DFT results

* InGaZnO4 (P2/m), pair made of an In-site vacancy and Si on the Ga site, cation-ordered cell, minimum-energy defect configuration for every charge state: r²SCAN (remark: not checked against measurements) relaxation volume (charge -2, Fermi level at the valence band top) -4.4 Å³, relaxation volume (charge -2, Fermi level at the conduction band bottom) -10.7 Å³, slope of the formation energy with tensile biaxial strain in the (001) plane (charge -2, Fermi level at the valence band top) 94 meV/%, slope of the formation energy with tensile strain under uniaxial stress along [100] (charge -2, Fermi level at the valence band top) 24 meV/%